First-principles data

Ta₆Ti in R3̄, (0001)-plane biaxial strain: +0.75%; PBEsol; average DOS within approximately ±0.2 eV of the Fermi level 1.505 states/eV per atom; average in-plane normal stress (+ tensile, − compressive) 1.782 GPa